Calculated properties

[HSE06 on r²SCAN geometries] am-InGaZnO4, O atom (bonded to 2 In, 1 Ga and 1 Zn; 2.74 Å from the defect) at an O vacancy (charge +2; the missing O was bonded to 2 In and 2 Ga; nearest metals In at 2.2 Å, Ga at 2.3 Å, Ga at 2.4 Å, In at 2.7 Å and Ga at 3.3 Å) (remark: such values missed their lab check; a learned potential made the glass): C_Q(¹⁷O) = 1.35 MHz
[LAK on r²SCAN geometries] a-InGaZnO (In:Ga:Zn = 2:3:1), O atom (bonded to 1 In and 3 Ga at 1.81 to 2.28 Å), melt-quench model no. 8, without defects (remark: such values missed their lab check; a learned potential made the glass): C_Q(¹⁷O) = -2.06 MHz
[r²SCAN] amorphous In-Zn oxide (In:Zn = 1:3), O atom (bonded to 4 Zn; 3.08 Å from the defect) at interstitial H (charge +1; as a hydroxyl; nearest metals Zn at 2.4 Å, Zn at 2.5 Å, In at 2.6 Å, In at 2.9 Å and Zn at 2.9 Å) (remark: such values missed their lab check; a learned potential made the glass; includes a lasting rearrangement of the glass; the sign means little, as η is near 1): C_Q(¹⁷O) = 1.51 MHz, quadrupolar asymmetry = 0.94
[LAK on r²SCAN geometries] a-InGaZnO (In:Ga:Zn = 5:1:3), O atom (bonded to 2 In and 2 Zn; 3.65 Å from the defect) at an O vacancy holding one H (charge +1; as H on metal; the missing O was bonded to 2 In and 2 Zn; nearest metals Zn at 1.8 Å, In at 2.2 Å, In at 2.2 Å, Zn at 2.9 Å and Zn at 3.5 Å) (remark: such values missed their lab check; a learned potential made the glass): C_Q(¹⁷O) = 1.97 MHz
[LAK on r²SCAN geometries] a-InGaZnO (In:Ga:Zn = 3:1:2), O atom (bonded to 3 In and 1 Zn; 3.95 Å from the defect) at interstitial H (charge -1; as a hydroxyl; nearest metals Ga at 2.3 Å, In at 2.6 Å, In at 2.8 Å, In at 2.8 Å and Ga at 3.0 Å) (remark: such values missed their lab check; a learned potential made the glass; it may ionize in a larger cell; metals trap two of the electrons, and in HSE06 such forms are almost never as stable as charge +1): C_Q(¹⁷O) = -3.23 MHz
[HSE06 on r²SCAN geometries] amorphous InGaO_x (In/Ga = 1/2), O atom (bonded to 3 Ga; 2.77 Å from the defect) at interstitial H (charge +1; as a hydroxyl; nearest metals Ga at 2.2 Å, Ga at 2.4 Å, Ga at 2.5 Å, In at 2.9 Å and Ga at 3.3 Å) (remark: such values missed their lab check; a learned potential made the glass): C_Q(¹⁷O) = 6.85 MHz
[HSE06 on r²SCAN geometries] amorphous In-Ga-Zn oxide (In:Ga:Zn = 1:3:2), O atom (bonded to 2 Ga and 2 Zn; 2.63 Å from the defect) at interstitial H (charge -1; as H on metal; nearest metals Ga at 1.6 Å, Zn at 2.3 Å, Zn at 2.4 Å, Ga at 2.7 Å and Zn at 3.1 Å) (remark: such values missed their lab check; a learned potential made the glass; usually not the lowest form at this charge): C_Q(¹⁷O) = 3.37 MHz
[r²SCAN] amorphous Ga-Zn oxide (Ga:Zn = 1:1), O atom (neighbours Ga at 1.86 Å (which has 4 O), Ga at 1.86 Å (5 O), Zn at 2.21 Å (4 O), Zn at 2.27 Å (5 O); 2.61 Å from the defect) at an O vacancy (charge +2; the missing O was bonded to 2 Ga and 1 Zn; nearest metals Zn at 1.5 Å, Ga at 2.1 Å, Ga at 2.9 Å, Zn at 3.1 Å and Ga at 3.3 Å) (remark: such values missed their lab check; a learned potential made the glass; includes a lasting rearrangement of the glass; the sign means little, as η is near 1): C_Q(¹⁷O) = -3.67 MHz, quadrupolar asymmetry = 1
[r²SCAN] amorphous In-Ga oxide (In:Ga = 1:5), O atom (bonded to 3 Ga; 2.29 Å from the defect) at an O vacancy (charge 0; the missing O was bonded to 3 Ga; nearest metals Ga at 1.4 Å, Ga at 1.7 Å, Ga at 2.8 Å, Ga at 3.1 Å and Ga at 3.3 Å) (remark: such values missed their lab check; a learned potential made the glass; includes a lasting rearrangement of the glass): C_Q(¹⁷O) = 4.49 MHz, quadrupolar asymmetry = 0.62
[LAK on r²SCAN geometries] amorphous GaZnO_x (Ga/Zn = 5/1), O atom (bonded to 3 Ga and 1 Zn; 3.54 Å from the defect) at interstitial H (charge -1; as a hydroxyl; nearest metals Ga at 2.4 Å, Ga at 2.5 Å, Ga at 2.6 Å, Ga at 2.6 Å and Ga at 2.9 Å) (remark: such values missed their lab check; a learned potential made the glass; metals trap two of the electrons; includes a lasting rearrangement of the glass; the sign means little, as η is near 1): C_Q(¹⁷O) = -2.47 MHz
[HSE06 on r²SCAN geometries] amorphous InZnO_x (In/Zn = 1/1), O atom (bonded to 2 In and 2 Zn; 3.16 Å from the defect) at an O vacancy (charge +2; the missing O was bonded to 2 In and 2 Zn; nearest metals In at 2.2 Å, Zn at 2.3 Å, Zn at 2.5 Å, In at 2.7 Å and Zn at 2.9 Å) (remark: such values missed their lab check; a learned potential made the glass; includes a lasting rearrangement of the glass): C_Q(¹⁷O) = -2.37 MHz
[r²SCAN] a-InGaZnO (In:Ga:Zn = 4:1:1), O atom (bonded to 4 In; to 3 In without the defect; 3.75 Å from the defect) at interstitial H (charge +1; as a hydroxyl; nearest metals Ga at 2.7 Å, Ga at 2.7 Å, In at 2.8 Å, In at 2.8 Å and In at 3.0 Å) (remark: such values missed their lab check; a learned potential made the glass; the sign means little, as η is near 1): C_Q(¹⁷O) = -1.97 MHz, quadrupolar asymmetry = 0.95
[r²SCAN] am-In2O3, O atom (bonded to 4 In; 3.34 Å from the defect) at interstitial H (charge -1; as a hydroxyl; nearest metals In at 2.4 Å, In at 2.5 Å, In at 2.7 Å, In at 2.9 Å and In at 2.9 Å) (remark: such values missed their lab check; a learned potential made the glass; it may ionize in a larger cell; metals trap two of the electrons, and in HSE06 such forms are almost never as stable as charge +1; includes a lasting rearrangement of the glass): C_Q(¹⁷O) = 1.88 MHz, quadrupolar asymmetry = 0.30
[r²SCAN] amorphous GaZnO_x (Ga/Zn = 2/1), O atom (bonded to 3 Ga; 2.59 Å from the defect) at an O vacancy holding one H (charge +1; as H on metal; the missing O was bonded to 2 Ga and 1 Zn; nearest metals Zn at 1.9 Å, Ga at 2.0 Å, Ga at 2.5 Å, Ga at 3.1 Å and Ga at 3.2 Å) (remark: such values missed their lab check; a learned potential made the glass): C_Q(¹⁷O) = 5.66 MHz, quadrupolar asymmetry = 0.42
[LAK on r²SCAN geometries] amorphous InZnO_x (In/Zn = 1/5), O atom (bonded to 3 In and 1 Zn; 2.94 Å from the defect) at an O vacancy holding two H (charge 0; as two H on metals; the missing O was bonded to 2 In and 2 Zn; nearest metals Zn at 1.9 Å, In at 2.2 Å, In at 2.5 Å, Zn at 2.7 Å and Zn at 3.6 Å) (remark: such values missed their lab check; a learned potential made the glass): C_Q(¹⁷O) = 2.31 MHz
[r²SCAN] amorphous In-Ga-Zn oxide (In:Ga:Zn = 1:2:1), O atom (bonded to 3 Ga; 3.20 Å from the defect) at interstitial H (charge -1; as H on metal; nearest metals Zn at 1.6 Å, Ga at 1.8 Å, Ga at 2.6 Å, Ga at 3.2 Å and In at 3.2 Å) (remark: such values missed their lab check; a learned potential made the glass; usually not the lowest form at this charge; includes a lasting rearrangement of the glass): C_Q(¹⁷O) = 5.17 MHz, quadrupolar asymmetry = 0.47